## HfCoNiSi2 [C2/m], neutral Co-on-Hf antisite defect, 30-site supercell, all Δμ = 0 relative to the elemental phases
SevenNet-0 (machine-learned potential) results
ΔE_f: 3.18 eV

## GeSi2O6 [C2], Al incorporated on the Si sublattice, 25% Al doping
DFT (LDA) results
total magnetic moment per cell: 1 Bohr magnetons
largest atomic spin magnetic moment: 0.151 Bohr magnetons

## ideal beta-cristobalite SiO2
HSE06@PBE results
calculated bandgap: 7.17 eV
experimental value: SiO2 (quartz, P3121): band gap = 9.3 eV (single crystal, 298 K, indirect)

## ordered AgAl0.5Ga0.5Te2 [I-4]
MS2 results
remark: doubtful: it includes the strain energy of another functional's geometry
formation energy from the elements: -0.29 eV/atom